First-principles data

Crystal & Symmetry & Case & Method & Remark & Formation energy [eV] \\
\hline
β-K2CO3 & C2/c & neutral Cu interstitial, 36-atom cell, from the pure elements & DFT-PBEsol & - & 4.15 \\
GeSi$_{11}$ & Pmm2, orthorhombic & point defect V$_{\mathrm{Si}}^{0}$ (site 5 of 7), in the germanium-rich limit, using a cell of 24 atoms & PET-OMat-S (machine-learned potential) & - & 3.29 \\
CoRu$_{3}$Y$_{2}$ & R$\bar{3}$m, rhombohedral & point defect V$_{\mathrm{Ru}}^{0}$, 24-atom supercell, referenced to the pure elements & DFT-PBEsol & - & 1.76 \\
BiSb3STe5 & Cm & neutral Te vacancy (site 3 of 5), 30-atom cell, from the pure elements & PBE+D3(BJ) & - & 1.40 \\
CuAu-type GaInP$_{2}$ & - & point defect P$_{\mathrm{Ga}}^{0}$, 32-atom supercell, referenced to the pure elements & DFT-PBE & - & 2.52 \\
GeCr$_{2}$SiTe$_{6}$ & R3, rhombohedral & point defect Te$_{\mathrm{i}}^{0}$, 30-atom supercell, referenced to the pure elements & MACE-MPA-0 (machine-learned potential) & doubtful: it includes the strain energy of another functional's geometry & 1.53 \\
B6N5P & R3 & neutral B-on-P antisite, 48-atom cell, from the pure elements & DFT-PBE & doubtful: it includes the strain energy of another functional's geometry & 1.88 \\
AlGaInP$_{3}$ & P3m1, trigonal & point defect Ga$_{\mathrm{Al}}^{0}$, 24-atom supercell, referenced to the pure elements & DFT-PBEsol & doubtful: it includes the strain energy of another functional's geometry & 0.40 \\